First-principles data

compound & symmetry & case & functional & remark & result \\
\hline
LiTaO3 (lithium metatantalate) & R3c & LiNbO3-type structure, in tension along [10-10], other stresses relaxed & r2SCAN meta-GGA & - & lowest normal-mode frequency of a small supercell at tensile strain ε = 8.8% (centre-of-mass translations omitted, negative for an unstable mode) 2.24 THz \\
TaN (tantalum(III) nitride) & P-6m2 & WC-type structure, in tension along [10-11], other stresses relaxed & r2SCAN meta-GGA & - & lowest normal-mode frequency of a small supercell at tensile strain ε = 10% (centre-of-mass translations omitted, negative for an unstable mode) 3.05 THz \\
NiSi (nickel monosilicide) & Pnma & MnP-type structure, axes b < a < c, in compression along [100], other stresses relaxed & r2SCAN meta-GGA & - & lowest phonon frequency at 12% compressive strain (small-supercell wavevectors, translational modes excluded, negative if imaginary) 2.78 THz \\
NiAl & Pm-3m & in biaxial tension in (111), equal strains in the plane, free along its normal & r2SCAN meta-GGA & - & frequency of the softest non-translational phonon mode in a small supercell under 6% biaxial strain (negative values denote imaginary modes) 1.71 THz; frequency of the softest non-translational phonon mode in a small supercell under 8% biaxial strain (negative values denote imaginary modes) 0.43 THz \\
AlN (aluminium nitride) & P63mc & wurtzite structure, in biaxial tension in (10-10), equal strains in the plane, free along its normal & r2SCAN meta-GGA & - & frequency of the softest non-translational phonon mode in a small supercell under 14% biaxial strain (negative values denote imaginary modes) 4.60 THz \\
Ge (germanium) & Fd-3m & under a constant hydrostatic tension of 2 GPa, in tension along [111], other stresses relaxed, stress and strain counted from the hydrostatic state & r2SCAN meta-GGA & - & lowest normal-mode frequency of a small supercell at tensile strain ε = 15% (centre-of-mass translations omitted, negative for an unstable mode) 2.14 THz \\
Al (aluminium) & Fm-3m & in biaxial tension in (111), equal strains in the plane, free along its normal & r2SCAN meta-GGA & - & frequency of the softest non-translational phonon mode in a small supercell under 10% biaxial strain (negative values denote imaginary modes) 1.49 THz \\
CoSi2 (cobalt disilicide) & Fm-3m & fluorite-type structure, in tension along [111], other stresses relaxed & r2SCAN meta-GGA & the structure may change to another form before the highest stress & lowest normal-mode frequency of a small supercell at tensile strain ε = 17.5% (centre-of-mass translations omitted, negative for an unstable mode) 2.62 THz; lowest normal-mode frequency of a small supercell at tensile strain ε = 22.5% (centre-of-mass translations omitted, negative for an unstable mode) 1.15 THz \\
WSi2 (tungsten silicide) & I4/mmm & C11b structure, under a constant hydrostatic pressure of 8 GPa, in tension along [001], other stresses relaxed, stress and strain counted from the hydrostatic state & r2SCAN meta-GGA & past the first instability in r2SCAN & lowest normal-mode frequency of a small supercell at tensile strain ε = 10% (centre-of-mass translations omitted, negative for an unstable mode) -0.99 THz; lowest normal-mode frequency of a small supercell at tensile strain ε = 15% (centre-of-mass translations omitted, negative for an unstable mode) -3.50 THz \\
PtAl2 & Fm-3m & fluorite-type structure, in tension along [110], other stresses relaxed & r2SCAN meta-GGA & past the first instability in r2SCAN & lowest normal-mode frequency of a small supercell at tensile strain ε = 20% (centre-of-mass translations omitted, negative for an unstable mode) -1.80 THz \\
Al2O3 (aluminum(III) oxide) & R-3c & corundum-type structure, in compression along [0001], other stresses relaxed & r2SCAN meta-GGA & past the first instability in r2SCAN & lowest phonon frequency at 24% compressive strain (small-supercell wavevectors, translational modes excluded, negative if imaginary) 4.64 THz; lowest phonon frequency at 26% compressive strain (small-supercell wavevectors, translational modes excluded, negative if imaginary) 1.62 THz; lowest phonon frequency at 30% compressive strain (small-supercell wavevectors, translational modes excluded, negative if imaginary) -5.44 THz \\
Ir (iridium) & Fm-3m & in tension along [111], other stresses relaxed & r2SCAN meta-GGA & past the first instability in r2SCAN & lowest normal-mode frequency of a small supercell at tensile strain ε = 10% (centre-of-mass translations omitted, negative for an unstable mode) -1.76 THz; lowest normal-mode frequency of a small supercell at tensile strain ε = 15% (centre-of-mass translations omitted, negative for an unstable mode) -3.25 THz \\